clean InSb(110) surface, reaction H2O(g) → OH* + H* (dissociative adsorption; OH goes to the In atom and H to the Sb atom) at two bonded surface atoms (bare In and bare Sb), periodic surface cell, 1.80 nm² by r2SCAN+rVV10 -> d(O–In) at the TS (bond formed) 2.09 angstrom, d(H–Sb) at the TS (bond formed) 1.85 angstrom, R(O-H) in the transition-state geometry, bond broken 1.56 angstrom, lower bound on the magnitude of the imaginary frequency at the transition state 617 1/cm